DFT results

We ran r2SCAN+rVV10 on C8H8Cl2CoN2S2 (space group C2/c) and found that its mh at 7° to the (100) plane normal is 1.2 m_0, its mh at 7° to [001] is 12 m_0 and its hole effective mass along b is 19 m_0. When Ac₂PbBr₈ (space group C2/m, monoclinic) is calculated with r2SCAN+rVV10, the hole effective mass along b is 1.9 m_0, the mh at 31° to [001] is 7.3 m_0 and the m*h (12° off [101̄]) is 23 m_0. We ran DFT-r2SCAN on NaMn(SeO4)2 (space group C2/m) and found that its mh at 12° to [001] is 20 m_0 and its hole effective mass along b is 35 m_0. When rhombohedral scandium(III) fluoride (space group R3̄c, rhombohedral) is calculated with DFT-r2SCAN, the in-plane (ab) hole effective mass is 4.8 m_0 and the effective hole mass along the crystallographic c axis is 4.9 m_0. We ran r2SCAN+rVV10 on HoTeI (space group Pmmn, orthorhombic) and found that its a-axis hole effective mass is 0.25 m_0, its hole effective mass along b is 0.56 m_0 and its effective hole mass along the crystallographic c axis is 40 m_0. When Np₂CdRb₂Se₆ (space group C2/m, monoclinic) is calculated with r2SCAN+rVV10, the a-axis hole effective mass is 0.85 m_0 and the hole effective mass along b is 8.0 m_0. We ran DFT-r2SCAN on Sr2MgWN4 (space group Pmmn) and found that its a-axis hole effective mass is 1.8 m_0, its hole effective mass along b is 2.5 m_0 and its effective hole mass along the crystallographic c axis is 3.1 m_0. We ran r2SCAN+rVV10 on TaS2BrCl (space group P-1) and found that its mh at 5° to [001] is 0.99 m_0, its mh at 23° to the (100) plane normal is 3.9 m_0 and its m*h (17° off [110]) is 15 m_0. When Na2HPO4·H2O (space group P-1) is calculated with DFT-r2SCAN, the m*h (10° off [11̄0]) is 22 m_0 and the hole effective mass at 19° from the normal to the ab plane is 29 m_0. When C₉H₈INO₂S (space group P1̄, triclinic) is calculated with r2SCAN+rVV10, the m*h (23° off [111]) is 9.4 m_0, the mh at 31° to the (100) plane normal is 14 m_0 and the m*h (7° off [111̄]) is 41 m_0. We ran r2SCAN+rVV10 on PaHSe₂ (space group R3m, rhombohedral) and found that its in-plane (ab) hole effective mass is 4.2 m_0 and its effective hole mass along the crystallographic c axis is 0.48 m_0. We ran DFT-r2SCAN on Hg₃K₂F₈ (space group C2/m, monoclinic) and found that its effective hole mass along the crystallographic c axis is 3.3 m_0 and its hole effective mass along b is 7.7 m_0. When C10H18Cl4CuN4 (space group P-1) is calculated with r2SCAN+rVV10, the mh* (10° from b*) is 47 m_0. We ran r2SCAN+rVV10 on LaK₃P₂S₈ (space group P2₁/c, monoclinic) and found that its m*h (2° off [101̄]) is 0.53 m_0, its hole effective mass along [101] is 2.9 m_0 and its hole effective mass along b is 22 m_0. We ran DFT-r2SCAN on Cs₃Pb₂C₃O₉I (space group C2/m, monoclinic) and found that its effective hole mass along the crystallographic c axis is 1.3 m_0 and its hole effective mass along b is 2.6 m_0. We ran DFT-r2SCAN on SrCuScS3 (space group P21/m) and found that its hole effective mass along b is 0.47 m_0, its m*h (9° off [101]) is 4.5 m_0 and its m*h (5° off [101̄]) is 30 m_0.